Computed values

monoclinic Ru2Ni (space group C2/c) was studied in DFT (PBEsol), where its speed of sound (shear waves, polycrystal) equals 3.454 km/s and its Debye temperature from elastic wave velocities equals 496.8 K.

orthorhombic WNi2 (space group Cmcm) was studied in HISS, where its volume equals 11.8 Å³/atom.

Within hybrid DFT (HSE06), cubic V2Rh (space group Fd-3m) is found to have a volume of 12.9 Å³/atom.

Within DFT (PBEsol), monoclinic ordered Ge0.625Si0.375 (space group Cm) (+2% biaxial (010) strain at constant perpendicular cell length) is found to have a strain energy Es of 10.10 meV per atom and a mean in-plane stress (negative in compression) of 3.581 GPa.

Within DFT (r2SCAN), monoclinic In4Ga2AlAsSb6 (space group Cm) is found to have a volume of 31.4 Å³/atom.

Within r²SCAN+rVV10+SOC, monoclinic MgAu2F8 (space group C2/m) is found to have a formation energy of -1.93 eV per atom.

monoclinic CrAuSe4 (space group P2/m) was studied in DFT (r2SCAN), where its formation energy equals -0.41 eV per atom.

hexagonal SrCu3Si2 (space group P6/mmm) was studied in DFT (PBEsol), where its electronic density of states near the Fermi level (within about 0.2 eV) equals 0.372 states/eV per atom, its polycrystalline shear modulus in the Voigt-Reuss-Hill approximation equals 51.42 GPa, its polycrystalline Young's modulus (Hill) equals 131.3 GPa, its elastic constant C11 equals 147.1 GPa, its elastic constant C12 equals 61.23 GPa and its elastic constant C13 equals 67.92 GPa.